DFT results

formula; space group; case; functional; result
cubic Ba1 Cu1 Ga1; P2_13; -; r²SCAN; intrinsic (phonon-limited) resistivity along the easy transport direction at 300 K 70.90 micro-ohm cm
orthorhombic Ge1 O1 Ti3; Cmcm; spin-orbit: if heavy; r²SCAN; "intrinsic (phonon-limited) resistivity along the easy transport direction at 300 K 37.33 micro-ohm cm; resistivity anisotropy ρ_max/ρ_min 2.28; phonon-limited resistivity at 77 K from the Ziman formula (r2SCAN, including any spin-orbit correction) 4.37 micro-ohm cm; temperature coefficient of the phonon-limited resistivity at 300 K (r2SCAN, with any spin-orbit correction) 0.411 % per K; Drude momentum relaxation time of electrons at 300 K in r2SCAN, with any spin-orbit coupling correction included 12.0 fs; r2SCAN plasma energy including any spin-orbit correction 2.92 eV"
orthorhombic As3 S1 Sc4; Cmmm; -; r²SCAN; intrinsic (phonon-limited) resistivity along the easy transport direction at 300 K 16.15 micro-ohm cm
monoclinic C1 Y1; C2/m; -; r²SCAN; intrinsic (phonon-limited) resistivity along the easy transport direction at 300 K 45.70 micro-ohm cm
orthorhombic In3 Mg5; Fmmm; -; r²SCAN; intrinsic (phonon-limited) resistivity along the easy transport direction at 300 K 6.61 micro-ohm cm
cubic Fe2 Ga1 Ir1; F-43m; -; PBEsol; "intrinsic (phonon-limited) resistivity along the easy transport direction at 300 K 9.16 micro-ohm cm; average transport spin polarization P (phonon scattering only) 68 %; magnitude of the mean spin polarization P of the phonon-limited conductivity 68 %; max. current spin polarization P_max over all directions (e–ph scattering only) 68 %"
orthorhombic Pd1 Sc1 Zn1; Cmcm; -; PBEsol; "intrinsic (phonon-limited) resistivity along the easy transport direction at 300 K 11.88 micro-ohm cm; resistivity anisotropy ρ_max/ρ_min 1.95; ρ_ph(77 K) from Ziman's resistivity formula 2.83 micro-ohm cm; phonon-limited TCR at 300 K 0.359 % per K; Drude relaxation time at 300 K 12.7 fs; ħω_p (PBEsol) 4.72 eV"
tetragonal As1 Nb1 Si1; P4/nmm; -; r²SCAN; intrinsic (phonon-limited) resistivity along the easy transport direction at 300 K 37.25 micro-ohm cm
cubic C4 Hf1 Nb3; Pm-3m; -; r²SCAN; intrinsic (phonon-limited) resistivity along the easy transport direction at 300 K 25.23 micro-ohm cm
rhombohedral Fe5 Ni2; R-3m; -; PBEsol; "intrinsic (phonon-limited) resistivity along the easy transport direction at 300 K 4.58 micro-ohm cm; average transport spin polarization P (phonon scattering only) 96 %; magnitude of the mean spin polarization P of the phonon-limited conductivity 96 %; max. current spin polarization P_max over all directions (e–ph scattering only) 96 %"
cubic Al4 La1 Y1; F-43m; -; PBEsol; "intrinsic (phonon-limited) resistivity along the easy transport direction at 300 K 65.27 micro-ohm cm; resistivity anisotropy ρ_max/ρ_min 1.00; ρ_ph(77 K) from Ziman's resistivity formula 9.62 micro-ohm cm; phonon-limited TCR at 300 K 0.369 % per K; Drude relaxation time at 300 K 6.0 fs; ħω_p (PBEsol) 3.55 eV"
tetragonal Al3 Ho4 Li1; I4/mmm; -; r²SCAN; intrinsic (phonon-limited) resistivity along the easy transport direction at 300 K 39.94 micro-ohm cm